RPBE ΔSCF on r2SCAN+rVV10 geometries predicts that an O atom (bonded to C, and to Co of the surface; one of 2 alike) of intact adsorbed tricarbonyl(1,3-cyclohexadiene)ruthenium on bare (0001)-oriented cobalt surface (adsorbate coverage of 1.19 per nm²) (remark: its lab check passed, but had no case like this) has an O 1s core-level binding energy relative to E_F (calibrated against one experimental peak) of 530.80 eV.
rev-vdW-DF2 gives the bond scission step CoH(PF₃)₄* → Co(PF₃)₄* + H* on the Co/Si-terminated (100) facet of CoSi at an initial coverage of 6.4 Cl* per nm² (1.56 nm² surface supercell) (remark: this method missed its lab check on clean surfaces' barriers) a forward barrier E_a,fwd, referenced to the adsorbed reactant of 1.20 eV and a transition-state energy referenced to the vapour-phase reactant of 0.70 eV.